First-principles data

compound & symmetry & theory & result \\
\hline
Sr3Fe2PdO9 & P-3m1 & r2SCAN+U & bulk elastic modulus 158 GPa \\
monoclinic La₄Sb₂AsS & P2/m & r2SCAN+rVV10 & elastic constant C11 114 GPa; elastic constant C12 35.7 GPa; elastic constant C13 50.0 GPa; elastic constant C22 114 GPa; elastic constant C23 49.8 GPa; elastic constant C33 99.4 GPa \\
NiAl3 & Cmcm & DFT (r2SCAN) & reflectance at a wavelength of 450 nm 62 %; reflectance at a wavelength of 550 nm 60 %; reflectance at a wavelength of 633 nm 65 %; reflectance at a wavelength of 650 nm 66 % \\
orthorhombic Fe₂Dy₃Si₃ & Cmcm & DFT (r2SCAN) & largest sphere-integrated spin magnetic moment (4f moments omitted) 2.40 Bohr magnetons; total energy of the lowest non-AM ordering minus that of the lowest AM ordering -58 meV per magnetic atom \\
monoclinic CrInTe₄ & C2/m & r2SCAN+rVV10 & electric field gradient (EFG) Vzz at indium nuclei -3.49 ×10²¹ V/m²; asymmetry parameter η of the In EFG tensor 0.16; absolute value of the nuclear quadrupole coupling constant of indium 65.1 MHz; highest pure quadrupole resonance frequency of indium 10.8 MHz; electric field gradient (EFG) Vzz at chromium nuclei 1.19 ×10²¹ V/m²; asymmetry parameter η of the Cr EFG tensor 0.06 \\
rhombohedral NpLiBr₆ & R-3 & r2SCAN+rVV10 & magnetization M 0.00 Bohr magnetons per atom \\
tetragonal Pt₈Te & I4/mmm & DFT (r2SCAN) & elastic constant C11 299 GPa; elastic constant C12 190 GPa; elastic constant C13 218 GPa; elastic constant C33 275 GPa; elastic constant C44 65.1 GPa; elastic constant C66 32.6 GPa \\
trigonal Ga₂CaGe₂ & P-3m1 & DFT (r2SCAN) & Bader volume averaged over Ca sites 14.5 Å³; Bader volume averaged over Ga sites 18.6 Å³; Bader volume averaged over Ge sites 28.2 Å³ \\